Calculated properties

LAK on r2SCAN geometries gives an H atom (neighbours Zn at 1.64 Å (which has 3 O), In at 1.96 Å (5 O); nearest O at 2.74 and 2.74 Å) at interstitial H (charge -1; as H on metal; nearest metals Zn at 1.6 Å, In at 2.0 Å, Ga at 2.9 Å, Ga at 3.1 Å and In at 3.3 Å) in amorphous InGaZnO4 of low density (5.24 g/cm³) (remark: such values missed their lab check, which had only other elements; a learned potential made the glass; usually not the lowest form at this charge) a ²H quadrupolar coupling constant (C_Q) of 0.065 MHz and an EFG asymmetry parameter η of 0.32.